First-principles data

## In-Ga-O in the amorphous phase (In:Ga at. ratio 1:5), O atom (bonded to 3 Ga at 1.79 to 1.98 Å), defect-free, quenched sample 5
r²SCAN results
remark: such values missed their lab check; a learned potential made the glass; the sign means little, as η is near 1
quadrupole coupling C_Q of ¹⁷O: 4.12 MHz
field-gradient asymmetry η: 0.91

## diamond (C), complex of a substitutional S impurity and a substitutional O impurity (S_{C}–O_{C}), charge +1, spin 1/2, about Cs symmetry, nucleus: O with 2 C at 1.39 Å, part of the defect, 2.02 Å from the atom with the most spin
HSE06 results
isotropic ¹⁷O hyperfine coupling a: -154 MHz
axial ¹⁷O hyperfine coupling b (A∥ = a + 2b): -12.5 MHz
quadrupole coupling eQVzz/h of ¹⁷O: -13.4 MHz
field-gradient asymmetry η: 0.76
net spin on the atom (in its Voronoi cell): 0.088 electrons
net s spin on the atom (in its PAW sphere): 0.016 electrons

## ZrSi₂ (Cmcm, #63), free-standing 0.84 nm thick (110) film, 14 atomic layers, both faces Si-terminated and cut 0.37 Å above the next Si layer, 300 K, current along [001]
PBEsol + non-self-consistent spin-orbit coupling on rescaled r2SCAN geometries results
remark: not checked against measurements
ballistic conductance per width (Fermi level shifted by -0.2 eV): 4.73 G₀/nm
ballistic conductance per width (Fermi level shifted by -0.1 eV): 3.88 G₀/nm
ballistic conductance per width (Fermi level shifted by +0.1 eV): 4.59 G₀/nm
ballistic conductance per width (Fermi level shifted by +0.2 eV): 3.63 G₀/nm

## fluorinated anatase TiO2(101), with 10.3 F per nm², reaction Ti* + 4 F* + 4 Ga(NMe2)3(g) → Ti vacancy + Ti(NMe2)4(g) + 4 GaF(NMe2)2(g) at a top Ti atom (originally bonded to 4 O and 2 F), 1.16 nm² cell
rev-vdW-DF2//r2SCAN+rVV10 results
remark: r2SCAN+rVV10 missed its lab check on which materials etch
overall reaction energy per atom removed: 4.03 eV

## In-Zn-O in the amorphous phase (In:Zn at. ratio 1:2), O atom (of a hydroxyl; neighbours Zn at 2.05 Å (which has 4 O), Zn at 2.12 Å (4 O), In at 2.25 Å (6 O); H at 0.971 Å; 0.97 Å from the defect) at interstitial H (charge +1; as a hydroxyl; nearest metals Zn at 2.4 Å, Zn at 2.5 Å, In at 2.7 Å, In at 2.7 Å and Zn at 3.0 Å), 1 eV broadening, energy scale calibrated to ZnO's measured peak
r2SCAN with half a core hole results
remark: such values missed their lab check; a learned potential made the glass
onset of the O K-edge absorption (where the cross-section reaches 0.25 Mb): 533.89 eV
centroid of the O K-edge absorption (over 528 to 548 eV): 539.83 eV
peak energy of the O K-edge absorption (1st of 2 peaks): 536.9 eV
peak energy of the O K-edge absorption (2nd of 2 peaks): 539.5 eV

## Mg₃CdTe₄ (P4̄3m, #215), Ag-for-Cd substitution (Ag_{Cd}), an ordered alloy
r2SCAN+rVV10 results
distance from the Ag atom to its nearest neighbour, Te (charge 0): 2.76 Å
displacement of the Ag atom from the lattice site (charge 0): 0.06 Å

## the reaction Sc(Me-amd)3(g) + 1/2 Si2H6(g) → ScSi(s) + 3 C2H4(g) + 6 HCN(g) + 6 H2(g), Me-amd: N,N'-dimethylacetamidinate
ωB97M(2) with measured sublimation enthalpies and rev-vdW-DF2's formation energy of the solid results
remark: the same calculation in ωB97M-V missed its lab check
reaction enthalpy at 298 K: 11.78 eV

## TiB₂ (P6/mmm, #191), F interstitial defect (Fᵢ), under 1 bar of F2, if no compound forms
PBEsol on rescaled r2SCAN geometries results
remark: not checked against measurements
log10 of the solubility in F atoms per host atom (100 °C): -57.0
log10 of the solubility in F atoms per host atom (400 °C): -33.7
log10 of the solubility in F atoms per host atom (800 °C): -22.8